{"compound": "OH-terminated amorphous SiO2 (4.1 OH nm⁻²)", "system": "reaction [CHO2]* + MoO2Cl2 → Cl* + [CHO2]MoO2Cl at a full inhibitor layer of HCOOH (bound by HCOOH + OH* → CHO2* + H2O; 4.1 per nm²), 1.45 nm² cell, gas at 10 Pa", "method": "transition-state theory on ωB97M-V//r2SCAN+rVV10", "remark": "not checked against measurements; an unconfirmed saddle; one patch of a glass that a learned potential made; the slab has a lower form; with estimated vibrations", "Arrhenius activation energy Ea with the adsorbed state as initial state, T = 400 °C [eV]": 1.89, "log10 of the first-order rate constant for reaction of the adsorbed species, in s⁻¹, at 400 °C": -1.8, "base-10 logarithm of the reverse rate coefficient in s⁻¹ at 400 °C": 4.6, "log10 of the fraction of impinging molecules that react at 400 °C": -11.8}